{"compound": "Fe2AlSi", "space_group": "Pm-3m", "system": "neutral Si vacancy (site 1 of 2), 32-atom cell", "method": "r²SCAN", "electronic DOS in a window of about ±0.4 eV centered on the Fermi energy [states/eV per atom]": 0.425, "spin polarisation of the electronic states near the Fermi level [%]": -37.46, "M_tot per cell [μB]": 8.736, "largest local magnetic moment (spin contribution) [μB]": 1.449}
{"compound": "IrNiSi4", "space_group": "R-3m", "system": "Ge(Si) (4-fold site), 1 of 16 replaced", "method": "LDA", "electronic DOS in a window of about ±0.4 eV centered on the Fermi energy [states/eV per atom]": 0.262}
{"compound": "LaRhIn2", "space_group": "Cmcm", "system": "Ru substituting for Rh, 1 in 8", "method": "r²SCAN", "electronic DOS in a window of about ±0.4 eV centered on the Fermi energy [states/eV per atom]": 0.421}
{"compound": "ZrRh2Cu", "space_group": "Fm-3m", "system": "neutral V(Cu), periodic cell with 32 atoms", "method": "WC", "electronic DOS in a window of about ±0.4 eV centered on the Fermi energy [states/eV per atom]": 0.689}
{"compound": "B2 ruthenium aluminide", "space_group": "Pm-3m", "system": "Lu(Ru), 1 of 16 replaced", "method": "GGA-PBEsol", "electronic DOS in a window of about ±0.4 eV centered on the Fermi energy [states/eV per atom]": 0.756}
{"compound": "Sr5Ag2In", "space_group": "Fmmm", "system": "neutral V(In), periodic cell with 32 atoms", "method": "GGA-PBEsol", "electronic DOS in a window of about ±0.4 eV centered on the Fermi energy [states/eV per atom]": 0.813}
{"compound": "RuFeRhGa", "space_group": "F-43m", "system": "Ag(Ru), 1 of 8 replaced", "method": "r²SCAN", "electronic DOS in a window of about ±0.4 eV centered on the Fermi energy [states/eV per atom]": 0.344, "spin polarisation of the electronic states near the Fermi level [%]": 25.49, "M_tot per cell [μB]": 35.33, "largest local magnetic moment (spin contribution) [μB]": 3.293}
{"compound": "RuCo3Ge3Si", "space_group": "R3", "system": "neutral Ge(Ru), periodic cell with 32 atoms", "method": "vdW-DF2", "electronic DOS in a window of about ±0.4 eV centered on the Fermi energy [states/eV per atom]": 0.504, "M_tot per cell [μB]": 0.002, "largest local magnetic moment (spin contribution) [μB]": 0.000}
{"compound": "Ti6Rh7Al16", "space_group": "Fm-3m", "system": "neutral Ti vacancy, 29-atom cell", "method": "r²SCAN", "electronic DOS in a window of about ±0.4 eV centered on the Fermi energy [states/eV per atom]": 0.568}
{"compound": "Hf2Zn3Ga", "space_group": "Pmm2", "method": "r²SCAN+SOC", "electronic DOS in a window of about ±0.4 eV centered on the Fermi energy [states/eV per atom]": 0.405}
{"compound": "ScHf3N2", "space_group": "P-3m1", "system": "neutral O(i), periodic cell with 36 atoms", "method": "r²SCAN+D3(BJ)", "electronic DOS in a window of about ±0.4 eV centered on the Fermi energy [states/eV per atom]": 0.578}
{"compound": "Ta2NbNi3Al6", "space_group": "Cm", "system": "neutral Nb(Al) (site 1 of 6), periodic cell with 36 atoms", "method": "r²SCAN", "electronic DOS in a window of about ±0.4 eV centered on the Fermi energy [states/eV per atom]": 0.585}